Task: estimate the r²SCAN result for Fe2Pd8Ag [C2/m].
Answer: volume 14.8 Å³ per atom

Q: What does r²SCAN give for monoclinic Ga3Zr4Y2C3 [C2/c, no. 15]?
A: The mean Bader basin volume (Y) is 16.2 Å³, the mean Bader basin volume (Zr) is 14.0 Å³, the mean Bader basin volume (Ga) is 26.0 Å³ and the mean Bader basin volume (C) is 15.8 Å³.

Q: What does r²SCAN give for tetragonal SnPd4BaP2 [P4/mmm, no. 123]?
A: The absorption of a small sphere in water (400 to 700 nm) is 27 μm²/μm³ and the absorption of a small sphere in water (700 to 1350 nm) is 6.4 μm²/μm³.

Task: estimate the r²SCAN result for tetragonal HfMg2S4 [P4122, no. 91].
Answer: distance to the next valence band 0.00 eV